Sn5Pb2Si3 (space group R3m) by r²SCAN → V/N 31.0 Å3/atom
Mg4SnSiO8 (space group I-4, tetragonal) by GGA-PBEsol → V/N 12.5 Å3/atom